hexagonal Ru$_2$Co(11$\bar{2}$0) (No. 187), 6.6 Å thin film; r²SCAN; mean nearest-neighbour (NN) spacing: 2.495 angstrom; extent of the slab's atomic coordinates along the surface normal: 5.248 angstrom; shortest nearest-neighbor distance: 2.411 angstrom
tetragonal BaSrTiS$_4$ (No. 107); HSE; calculated E$_{gap}$: 0.60 eV
monoclinic Sc$_4$CuTe (No. 11); GGA-PBEsol; electronic density of states near the Fermi level (within about 0.4 eV): 1.113 states/eV per atom
rhombohedral Li$_2$YO$_6$I (No. 148); GGA-PBEsol (remark: without LO-TO splitting); highest Γ-point phonon frequency: 742 cm⁻¹